Calculations on HfTiNbIn (No. 99) with rVV10 (remark: doubtful: it includes the strain energy of another functional's geometry) yield a formation enthalpy of -0.10 eV atom⁻¹.
Calculations on AuAlS₂ (No. 166) with SG4 yield an elastic-constant Debye temperature TD of 271.3 K.
With HISS, we obtain for TiMoPtAl₅ (No. 25) a cell volume per atom of 14.9 Å^3/atom.
Calculations on MoRuNi₂ (No. 12) with GAM yield a density of states within about 0.4 eV of the Fermi energy of 1.013 states/eV per atom.
With hybrid DFT (HSE06), we obtain for Ca₂CdZnO₄ (No. 121) a calculated band gap of 3.00 eV.
With r²SCAN+D3(BJ), we obtain for Hf2TiSSe5 (Cm) (at 3 GPa) a lattice parameter along the a axis of 13.24 angstrom, a b of 3.620 angstrom, a lattice parameter c of 8.561 angstrom, a calculated density of 6.962 g/cc, a mean nearest-neighbour distance of 2.551 angstrom and a shortest center-to-vertex distance in the Se coordination polyhedron of 2.538 angstrom.
Calculations on MgLiCuZn (No. 216) with DFT-PBEsol yield a cell volume per atom of 14.8 Å^3/atom.
With PBE0, we obtain for Ag₂ScGaSe₄ (No. 82) a calculated smallest valence-to-conduction band gap at the same k-point of 3.170 eV, a polycrystalline shear modulus in the Voigt-Reuss-Hill approximation of 12.92 GPa, a VRH-averaged elastic modulus E of 35.79 GPa, an elastic stiffness constant C11 of 62.02 GPa, an elastic stiffness constant C12 of 45.40 GPa and an elastic stiffness constant C13 of 46.82 GPa.